Calculated properties

We ran r2SCAN on r2SCAN+rVV10 geometries on a Sc atom (bonded to 11 C, and to O of the surface) of intact adsorbed Sc(MeCp)3 on silanol-terminated SiO2 (α-cristobalite, (101) face) with 4.9 single ≡Si–OH sites per nm² (adsorbed at an areal density of 0.61/nm²) (remark: partly dissociated, with a bond stretched by over 18%) and found that its initial-state Bader charge of Sc (no core hole) is 1.80 e, its Bader charge of Sc with the core hole (hole charge included) is 1.63 e and its Bader electrons gained by the adsorbate upon core-hole creation (overestimates the charge transfer) is 0.08.
When single Sc atom on free-standing monolayer 1H-MoSe2 with a V_MoSe3 vacancy complex (one Mo and three neighbouring Se, cut from the upper face) (adatom site after deposition from below) is calculated with r2SCAN+rVV10, the Bader charge of Sc is 1.56 e, the Hirshfeld atomic spin moment, Sc is 0.02 μ_B, the closest Sc–Se distance is 2.54 angstrom and the closest Sc–Mo distance is 2.89 angstrom.
When vacancy-mediated scandium diffusion in cubic RuTi in Pm-3m (starting from an Sc_Ru–V_Ru pair, whose minimum-energy arrangement puts Sc on the Ti sublattice) is calculated with r²SCAN (remark: a structure wasn't relaxed in its final electronic state), the Bader charge on Sc in the most stable configuration is 1.45 e, the m_Sc, lowest-energy state is 0.08 μ_B, the ΔV_rel (ground state) is 4.1 Å3, the minimum Sc-Ru distance in the ground state is 2.67 angstrom and the minimum Sc-Ti distance in the ground state is 2.85 angstrom.